(101)-oriented alpha-cristobalite SiO2 with a silanol number of 4.9 OH/nm2 (all single silanols), reaction O-Mg(C5H5)* + H2O2 → O-Mg(OOH)* + CpH (co-reactant's ligand exchange; following O-H* + MgCp2 → O-Mg(C5H5)* + CpH; the grafted Mg is bonded to one O and one OH of the surface), cell area 1.63 nm² by RPBE//r2SCAN+rVV10 (remark: not checked against measurements) → E_ads before reaction (negative = bound) -0.21 eV, E(separated products) − E(separated reactants) -0.19 eV, reaction energy ΔE from non-interacting reactants to adsorbed products, desorption not included -0.44 eV, desorption energy of the gaseous byproduct 0.25 eV
(2×1)-reconstructed Si(100) carrying one Cl on every dimer atom, etch step Cl(g) → Cl (on its neighbour Si), with the surface's C-Si (the named bond) parted (the first reaction of Cl• near the C-Si dimer bond of (*Si)2(*SiCl)CCl; C in place of the reacting Si atom), 1.18 nm² supercell by r2SCAN+rVV10 (remark: not checked against measurements; without the halogen atom's spin-orbit coupling) → reactant adsorption energy before reaction (negative means binding) -0.30 eV
Br/Ge(100)-(2×1) with Br-Ge-Ge-Br dimers, etch step H(g) → H (on the site's neighbour Ge), with the surface's Ge-Ge parted (the first reaction of H• near the Ge-Ge back bond of (*Ge)2(*GeBr)GeBr), cell area 1.28 nm² by RPBE//r2SCAN+rVV10 (remark: not checked against measurements) → E_ads of the reactant (negative if bound) 0.08 eV, product energy relative to the separated reactants -0.92 eV